Computed values

aluminium nitride, As_N defect, charge +1, spin 1/2, about C3v symmetry, nucleus: Al with 3 N at 1.85 to 1.88 Å and 1 As at 2.27 Å, 2.27 Å from the atom with the most spin, mean of 3 alike by HSE06 (remark: the isotropic part lacks core polarization) => isotropic ²⁷Al hyperfine coupling a -11.0 MHz, axial ²⁷Al hyperfine coupling b (A∥ = a + 2b) 1.78 MHz
α-Al2O3 (R-3c), N on O's site next to N on O's site, charge +1, spin 1/2, about C1 symmetry, nucleus: Al with 5 O at 1.84 to 1.98 Å and 1 N at 2.00 Å, 2.83 Å from the atom with the most spin by DD-PBE0 on HSE06 geometries (remark: the isotropic part lacks core polarization) => isotropic ²⁷Al hyperfine coupling a 64.3 MHz, axial ²⁷Al hyperfine coupling b (A∥ = a + 2b) 6.55 MHz